First-principles data

* monoclinic HfO2 (P21/c), interstitial P, charge +3, no free-carrier scattering, 1e20 defects/cm³, averaged over directions: r2SCAN + T-matrix and Boltzmann transport (remark: this method missed its lab check on dopants that give free carriers; the defect's scattering is probably a little low; the host's anharmonic force constants fit less well than usual) phononic thermal conductivity kph at 200 K 13.8 W/(m·K), phononic thermal conductivity kph at 400 K 7.66 W/(m·K), phononic thermal conductivity kph at 600 K 5.51 W/(m·K)
* amorphous In-Ga-Zn oxide (In:Ga:Zn = 5:1:3), O atom (bonded to 1 In, 1 Ga and 2 Zn; 2.69 Å from the defect) at an O vacancy holding one H (charge +1; as H on metal; the missing O was bonded to 2 In and 2 Zn; nearest metals Zn at 1.8 Å, In at 2.2 Å, In at 2.2 Å, Zn at 2.9 Å and Zn at 3.5 Å): HSE06 on r2SCAN geometries (remark: such values missed their lab check; a learned potential made the glass) ¹⁷O quadrupole coupling constant (C_Q) 1.92 MHz
* amorphous In-Ga-Zn oxide (In:Ga:Zn = 10:1:1), O atom (neighbours In at 2.05 Å (which has 5 O), In at 2.09 Å (5 O), In at 2.18 Å (5 O); 2.56 Å from the defect) at an O vacancy holding one H (charge +1; as H on metal; the missing O was bonded to 3 In and 1 Ga; nearest metals Ga at 1.8 Å, In at 2.2 Å, In at 2.5 Å, In at 2.8 Å and In at 3.6 Å): r2SCAN ΔSCF (remark: not checked against measurements; a learned potential made the glass; the structure isn't a minimum in HSE06; without the cell's charged background, about 0.2 eV higher per unit of positive charge) O 1s core-level shift (CLS) from the mean O binding energy in the pristine film 0.05 eV
* reaction intermediate for oxidation of the Si-Si bond in SiF3-SiH3 (silicon cluster) by aqueous ClO⁻, 3 further explicit waters, etchant at 1 mol/L, multistep oxidation; at this point: adduct: ωB97M-V/SMD//B3LYP-D4 Si-Si WBO (bond to leaving group) 0.88, central Si atomic charge (IAO) 1.65 e, IAO charge on the leaving Si 0.25 e, Wiberg bond order of the new Si–O bond 0.69
* clean W(110) surface after addition of 21.2 O/nm², recoil ejection of O from the surface, T = 0 K, cell area A = 0.85 nm², E_recoil = 9.18 eV, outward and ⊥ surface, outermost O bound to 1 surface W, single trajectory: r2SCAN molecular dynamics normal kinetic energy of the O atom at 5.41 fs 6.33 eV, normal kinetic energy of the O atom at 12.45 fs 3.14 eV, normal kinetic energy of the O atom at 21.87 fs 1.57 eV, normal kinetic energy of the O atom at 36.22 fs 0.71 eV, normal kinetic energy of the O atom at 57.03 fs 0.34 eV
* diamond-cubic Ge (Fd-3m), S on Ge's site next to interstitial O, at the measured lattice, charge +1, spin 1/2, about C1 symmetry, nucleus: Ge with 4 Ge at 2.43 to 2.45 Å, 2.43 Å from the atom with the most spin: HSE06 (remark: rough, as it's sensitive to the k-mesh; the isotropic part lacks core polarization) isotropic hyperfine coupling A_iso of the ⁷³Ge nucleus -7.90 MHz, anisotropic ⁷³Ge hyperfine coupling constant b (A∥ = a + 2b) -1.52 MHz
* cubic O3Y2, H_i–Ge_Y center, charge +2, C1 symmetry, local vibrational mode: the 2nd highest of 3 found about its light atoms, a bend or wag of H across its bond to O: r2SCAN fraction of the mode's kinetic energy localized on the defect's H atom 0.92, fraction of the mode's kinetic energy on one O atom 0.99 Å from the defect H atom 0.05, displacement angle θ relative to ⟨100⟩ (defect H) 23 °
* clean TiN(100), surface Ti atom (bonded to H and 5 N; 0.1 Å below the adsorbate-free surface's top heavy atom; one of 2 alike) beside intact adsorbed SiH3Cl, adsorbed at a surface density of 0.86 × 10¹⁴ per cm²: r2SCAN on r2SCAN+rVV10 geometries (remark: at best metastable, as a reacted form is lower) Bader atomic charge q(Ti) in the electronic ground state 1.79 e, net Bader charge of the core-ionized titanium atom, core-hole charge included 1.42 e
* α-AlF3 (01-12) surface with one additional AlF3 unit on it, reaction Al(OiPr)2* + F* + iPrOH(g) → Al(OiPr)3* + HF(g) at the added Al atom (originally bonded to 5 F), lateral cell area of 1.92 nm²: RPBE//r2SCAN+rVV10 (remark: not checked against measurements) energy of reaction for ligand uptake 1.09 eV
* NH2/NH-terminated β-Si3N4(10-10) (4.5 NH2/nm², 4.5 NH/nm²), etch step (*N)2SiF2 + HF(g) → (*N)SiF3 + *NH (HF breaking the Si-N back bond, with a neighbouring group of the surface as the proton's relay; once the site has reacted with 1 HF), periodic slab with a lateral area of 1.32 nm²: r2SCAN+rVV10 (remark: not checked against measurements; other bonds change too) energy of reaction from isolated reactants to product at the most favorable site sampled -1.26 eV
* pristine molybdenum (110) substrate, surface Mo atom (bonded to 10 Mo, and to Ru of the adsorbate; 0.1 Å above the adsorbate-free surface's top heavy atom; one of 3 alike) beside intact adsorbed Ru(EtCp)2, adsorbed at a surface density of 0.89 × 10¹⁴ per cm²: RPBE ΔSCF on r2SCAN+rVV10 geometries (remark: its lab check passed, but had no case like this; partly dissociated, with a bond stretched by over 18%) Mo 3d5/2 binding energy (referenced to the Fermi level, calibrated to one measured line) 227.72 eV, Mo 3d5/2 core-level shift with respect to the substrate line -0.17 eV
* near-interface Ge dangling-bond defect backed by one Ge and two Si at SiO2 on relaxed Si0.25Ge0.75(001), 0.9 Å into the Si0.25Ge0.75 from interface 1, total charge 0, reaction: Ge-H + H2O → Ge-OH + H2: HSE06 (remark: one path at one site in one model; the reactants have a lower arrangement; not checked against measurements) forward activation energy 1.85 eV
* elementary step CO2* → CO* + O* on the CO-precovered (11.2 per nm²) Al-terminated RuAl(100) surface, simulation cell of 1.07 nm² in the surface plane: rev-vdW-DF2 (remark: this method missed its lab check on clean surfaces' barriers; the layer rearranges into a higher form than its reference, and a lower one may exist; it binds differently on the clean surface) transition-state energy relative to that on the clean surface, both referenced to the gas phase 1.55 eV
* the gas-phase insertion MoH2(EtCp)2 + SiH2 → MoH(EtCp)2(SiH3): ωB97X-D3(BJ) ΔSr(T = 298 K, P = 1 bar) -171.5 J/(mol K), ΔZPE of reaction 18.3 kJ mol⁻¹
* gas-phase protolysis Ru(acac)2(CO)2 + N2H4 → Ru(NH2NH)(acac)(CO)2 + Hacac, Hacac: acetylacetone (enol), acac: acetylacetonate: PBE0-D3(BJ)//ωB97X-D3(BJ) (remark: the same calculation in ωB97M-V missed its lab check on transition metals' reaction enthalpies) enthalpy of reaction at 298 K 56.5 kJ mol⁻¹
* TaCl5 + PH3 → Ta(PH2)Cl4 + HCl (gas-phase protonolysis): r2SCAN-D4//ωB97X-D3(BJ) (remark: the same calculation in ωB97M-V missed its lab check on activation energies; the saddle lies below the separated products) activation enthalpy at 298 K relative to the separated reactants on the singlet surface 80.7 kJ mol⁻¹
* HfSiO4 (I41/amd), F on O's site, net spin 0 μB at charge +1 and 1 μB at charge 0: r2SCAN (remark: one charge is never the lowest (negative U); the carrier changes its orbital on the way; one vibration describes it poorly; such barriers missed their lab check, and real ones can be far lower) classical thermal barrier for hole capture from the 1D configuration-coordinate model, starting charge state 0 1.29 eV
* the reactant complex of the gas-phase ligand exchange Ir(Me-amd)(CO)2 + AlCl3 → IrCl(CO)2 + Al(Me-amd)Cl2, singlet; Me-amd: N,N'-dimethylacetamidinate: ωB97X-D3(BJ) Al–N distance (bond formed in the reaction) 1.96 angstrom, Al-N MBO (bond formed on reaction) 0.63
* gaseous SnMe3(dmae), name: (2-dimethylaminoethoxo)trimethyltin: G0W0@ωB97X-D3(BJ)//ωB97X-D3(BJ) (remark: not checked against measurements) ionisation energy of occupied level 20, counted from the highest, degenerate levels grouped 22.2 eV, ionisation energy of occupied level 21, counted from the highest, degenerate levels grouped 23.1 eV, ionisation energy of occupied level 22, counted from the highest, degenerate levels grouped 23.6 eV, ionisation energy of occupied level 23, counted from the highest, degenerate levels grouped 28.6 eV, ionisation energy of occupied level 24, counted from the highest, degenerate levels grouped 29.6 eV
* AlH(CH3) adsorbed on the I-precovered Al-terminated θ-CuAl2(001) surface (6.8 I atoms/nm²), simulation cell of 1.46 nm² in the surface plane: optB88-vdW//rev-vdW-DF2 (remark: the same calculation in rev-vdW-DF2 missed its lab check on clean surfaces; the surface itself rearranges) reaction energy for formation from Al(s) and CH4(g) -0.52 eV
* VC (Fm-3m), interstitial O, most stable site, O takes a site of C and pushes that atom out, O next to 6 V and 1 C, host C displaced off the lattice sites: r2SCAN (remark: run without spin, though r2SCAN would give the crystal moments) nearest O–V separation 2.09 angstrom, nearest O–C separation 2.40 angstrom, O offset from the closest perfect-lattice C position (a vacancy) 0.21 angstrom
* hexagonal GaN, F_i–Zn_Ga center, charge -1, spin 1/2, about Cs symmetry, nucleus: Ga with 4 N at 1.94 to 1.96 Å, 1.94 Å from the atom with the most spin, mean of 2 alike: HSE06 (remark: the isotropic part lacks core polarization) ⁶⁹Ga isotropic hyperfine coupling -77.6 MHz, dipolar hyperfine coupling T(⁶⁹Ga) (A∥ = A_iso + 2T) -1.90 MHz
* bare monoclinic ZrO2(-111), surface O atom (bonded to 2 Zr, and to Si of the adsorbate; 0.1 Å above the adsorbate-free surface's top heavy atom) beside intact adsorbed SiF4, coverage 0.75 per nm²: r2SCAN ΔSCF on r2SCAN+rVV10 geometries (remark: its lab check passed, but had no case like this; at best metastable, as a reacted form is lower) O 1s core ionization energy (relative to the vacuum level of the surface with no adsorbate, calibrated using one experimental peak) 536.02 eV, O 1s core-level shift with respect to the substrate line 0.87 eV, O 1s initial-state shift vs. the substrate line -0.09 eV, ΔBE_final(O 1s) vs. substrate peak 0.96 eV
* a-InGaZnO (In:Ga:Zn = 1:3:6), H atom (of a hydroxyl; nearest O at 0.991 and 1.77 Å; its O has Zn at 1.94 Å (which has 4 O), Zn at 1.99 Å (5 O), Zn at 2.07 Å (5 O)) at interstitial H (charge +1; as a hydroxyl; nearest metals Zn at 2.3 Å, Zn at 2.4 Å, Zn at 2.5 Å, Ga at 2.8 Å and Zn at 2.8 Å): HSE06 on r2SCAN geometries (remark: such values missed their lab check, which had only other elements; a learned potential made the glass) C_Q(²H) 0.215 MHz, asymmetry ηQ of the quadrupole coupling tensor 0.04